HISS predicts that P on Si's site next to interstitial H in 4H-SiC (P63mc) (on the hexagonal site of Si, net spin 1 μB at charge +1 and 0 μB at charge 0, in a metastable form at charge 0) (remark: one charge is never the lowest (negative U)) has a configuration-coordinate difference ΔQ between the q = +1 and q = 0 equilibrium geometries of 1.15 amu^½ Å and a ΔR_max between charge states +1 and 0 of 0.18 Å. r²SCAN gives Ir incorporated on the Si sublattice (IrSi) in β-silicon nitride (overall spin moment 0 μB when the defect charge is +1, 1 μB when it is 0) a configuration-coordinate difference ΔQ between the q = +1 and q = 0 equilibrium geometries of 1.75 amu^½ Å and a ΔR_max between charge states +1 and 0 of 0.12 Å. DD-r²SCAN predicts that P incorporated on the O sublattice (PO) in monoclinic hafnium oxide (No. 14) (on O bonded to 4 Hf at 2.20 Å on average, magnetization 1 μB per cell at charge +4 and 0 μB per cell at charge +3) (remark: it has rearranged away from the named sites; one charge is never the lowest (negative U)) has a configuration-coordinate difference ΔQ between the q = +4 and q = +3 equilibrium geometries of 2.54 amu^½ Å and a ΔR_max between charge states +4 and +3 of 0.12 Å. r²SCAN predicts that the Cd interstitial (Cd_i) in diamond cubic silicon (overall spin moment 0 μB when the defect charge is +2, 1 μB when it is +1) (remark: one charge is never the lowest (negative U)) has a configuration-coordinate difference ΔQ between the q = +2 and q = +1 equilibrium geometries of 0.28 amu^½ Å and a ΔR_max between charge states +2 and +1 of 0.01 Å. HSE gives Pt incorporated on the Si sublattice (PtSi) in α-quartz silica (overall spin moment 2 μB when the defect charge is 0, 1 μB when it is -1) a configuration-coordinate difference ΔQ between the q = 0 and q = -1 equilibrium geometries of 4.70 amu^½ Å and a ΔR_max between charge states 0 and -1 of 0.65 Å. DD-r²SCAN gives the vacancy–Sc complex (VN–ScGa) in wurtzite gallium nitride (No. 186) (μ_tot(q = +3) = 0 μB, μ_tot(q = +2) = 1 μB, q = +3 in a metastable atomic configuration) (remark: the pair isn't bound at some charges) a configuration-coordinate difference ΔQ between the q = +3 and q = +2 equilibrium geometries of 3.37 amu^½ Å and a ΔR_max between charge states +3 and +2 of 0.23 Å.